gaseous Cu(acac), name: (acetylacetonato)copper
functional: ωB97M-V//ωB97X-D3(BJ)
Cu 4s share of the extra electron's orbital in the relaxed anion: 77 %
share of the extra electron's orbital in the relaxed anion that lies outside the free atoms' occupied shells: 15 %
root-mean-square radius of the extra electron's orbital in the relaxed anion: 2.4 Å